Computed values

Task: estimate the DFT-LDA result for Na5LiS6 (Amm2).
Answer: calculated band gap 0.51 eV

Q: What does DFT (PBE) give for CdTiSi2O7 (C2)?
A: The mean atomic volume is 11.8 Å³ per atom.